{"formula": "TaCu2Al", "sg": "P4mm", "case": "(110) surface plane, t_film = 4.0 Å", "xc": "r2SCAN meta-GGA", "vacuum work function [eV]": 4.39}